{"formula": "CuC₂N₂Se₂", "case": "sheet", "xc": "LDA", "mean nearest-neighbor separation [Å]": 1.439, "thickness excluding van der Waals radii [Å]": 3.501, "lattice constant b [Å]": 5.543, "mean distance between the Se site and its first-shell neighbors [Å]": 1.770}
{"formula": "Pt₃TiSi₃Ge", "sg": "Pm", "case": "+2% axial strain along [010] at fixed cross-section", "xc": "PBE", "mean nearest-neighbor separation [Å]": 2.474, "shortest Pt nearest-neighbour distance [Å]": 2.422, "maximum distance from Pt to its first-shell neighbors [Å]": 2.934}
{"formula": "Zn₂CdO₃", "sg": "Imm2", "case": "+3% biaxial strain parallel to (001), zero out-of-plane strain", "xc": "PBEsol", "mean nearest-neighbor separation [Å]": 2.044, "shortest Zn nearest-neighbour distance [Å]": 2.005, "maximum distance from Zn to its first-shell neighbors [Å]": 2.029}
{"formula": "Ni₂SrAs₂", "sg": "I4/mmm", "case": "+2.4% biaxial strain parallel to (001), zero out-of-plane strain", "xc": "PBE", "mean nearest-neighbor separation [Å]": 2.600, "shortest Ni nearest-neighbour distance [Å]": 2.404, "maximum distance from Ni to its first-shell neighbors [Å]": 2.404}
{"formula": "PtRhMo₂", "sg": "Pmm2", "case": "+1.6% biaxial strain parallel to (100), zero out-of-plane strain", "xc": "PBEsol", "mean nearest-neighbor separation [Å]": 2.760, "shortest Mo nearest-neighbour distance [Å]": 2.758, "maximum distance from Mo to its first-shell neighbors [Å]": 2.818}
{"formula": "MgGeN2", "sg": "R-3m", "case": "on the lattice of MgSnN2", "xc": "PBEsol", "mean nearest-neighbor separation [Å]": 2.194, "mean bond length between the Ge site and its 6 nearest neighbours [Å]": 2.146}
{"formula": "B₂NAs", "sg": "C2/m", "case": "-3% biaxial strain parallel to (001), zero out-of-plane strain", "xc": "rVV10", "mean nearest-neighbor separation [Å]": 1.624, "shortest N nearest-neighbour distance [Å]": 1.441, "maximum distance from N to its first-shell neighbors [Å]": 1.508}
{"formula": "Ni₅Pd₂PtSi₈", "sg": "Pm", "case": "-4.5% biaxial strain parallel to (100), zero out-of-plane strain", "xc": "PBEsol", "mean nearest-neighbor separation [Å]": 2.253, "shortest Pt nearest-neighbour distance [Å]": 2.341, "maximum distance from Pt to its first-shell neighbors [Å]": 2.752}